4H-SiC (P63mc) (4H polytype, hexagonal (h) C site) was studied in HSE06 hybrid DFT, where its interatomic separation r(C-Si) for the 3 Si atoms closest to C equals 1.88 Å, its radial force constant k_r between C and each of its 3 nearest Si neighbours equals 10.8 eV/Å², its C–Si distance (4th nearest Si atom) equals 1.89 Å and its bond-stretching force constant k between C and its 4th closest Si atom equals 10.1 eV/Å².
Substitutional carbon on the nitrogen site in β-Si3N4 (P63/m, No. 176) (2c (on the threefold axis) N site, neutral, 1 unpaired electron) was studied in DFT (PBEsol), where its interatomic separation r(C-Si) for the 3 Si atoms closest to C equals 1.81 Å and its radial force constant k_r between C and each of its 3 nearest Si neighbours equals 17.0 eV/Å².